Crystal	Space group	Method	Result
trigonal NaSbTe2	P3m1	DFT (PBEsol)	elastic tensor component C44 3.26 GPa
Cu3S2Se	P-6m2	DFT (PBEsol)	unit cell dimension a 3.802 angstrom; lattice parameter c 16.59 angstrom; density ρ 5.336 g/cm3; average nearest-neighbor distance 2.241 angstrom
cubic InAlSb2	F-43m	PBE+D3(BJ)	formation energy from the elements -0.1 eV per atom
rhombohedral HfSi5C6	R3	PET-OMAD-S (machine-learned potential)	formation energy from the elements -0.2 eV per atom